Calculated properties

crystal, system, functional, remark, quadrupole coupling eQVzz/h of ⁶⁷Zn [MHz], net spin on the atom (in its Voronoi cell) [electrons]
B4 zinc oxide, "missing oxygen atom paired with nitrogen at the oxygen position (V_O–N_O), charge 0, spin 1/2, about Cs symmetry, nucleus: Zn with 3 O at 1.93 to 1.98 Å, 3.37 Å from the atom with the most spin", PBEsol on HSE06 geometries, this charge is never the stable one, 41.3, 0.104